Computed values

compound & space group & case & method & remark & result \\
\hline
dimolybdenum carbide (Mo$_{2}$C) & P$\bar{3}$1m & - & DFT (PBEsol) & - & density of states within about 0.4 eV of the Fermi level 0.650 states/eV per atom \\
La$_{3}$PSe$_{2}$ & P$\bar{3}$m1 & neutral N at an interstitial site, 24-atom cell & vdW-DF2 & - & density of states within about 0.4 eV of the Fermi level 0.447 states/eV per atom \\
aluminum sulfide (Al$_{2}$S$_{3}$) & R$\bar{3}$ & neutral vacancy on the S sublattice, 70-atom cell & DFT (r2SCAN) & - & mean outward shift of the defect site's first shell of neighbours -0.122 Å; largest shift of a host atom 0.698 Å \\
Fe2Te & P-3m1 & - & rVV10 & doubtful & magnetocrystalline anisotropy (positive for an easy axis) 0.169 meV/atom; magnetocrystalline anisotropy per volume (positive for an easy axis) 1.486 MJ/m³ \\